crystal & system & method & remark & result \\
\hline
N at the Ru(0001)/Si-terminated 3C-SiC(111) coincidence interface & Γ = 1/0.76 atoms/nm², 4:3 interface supercell, twisted by 30°, SiC lattice strained 1.4% and 1.4% & r²SCAN & not checked against measurements; an idealized interface, with no sites tried inside the SiC & free-surface segregation energy from an interstitial site in bulk Ru (negative if bound), solute on the Ru fracture surface -3.10 eV \\
C segregated to the (21-31) twin boundary of hcp Ru & Γ = 1/0.93 atoms/nm² & r²SCAN & not checked against measurements; the host has moments that may be an artifact & ΔE$_{seg}$,FS from interstitial bulk Ru, minimum-energy site on either fracture surface, negative if bound -2.00 eV \\